Calculated properties

| formula | space group | functional | ⟨ε_∞⟩ | directionally averaged long-wavelength refractive index |
|---|---|---|---|---|
| Cs3TlIn2O6 | C2/m | DFT (PBEsol) | 5.011 | 2.239 |
| MgCdZnSe3 | P1 | DFT (PBEsol) | 6.443 | 2.538 |